DFT results

Calculations on WS2 (dopant: Nb, doping density: 10^20.05/cm³, growth: 1100 °C at anion share 0.5) with VASP (PBEsol with hybrid band edges) (remark: an upper limit) yield a log10(compensating charge concentration [cm^-3]) of 12.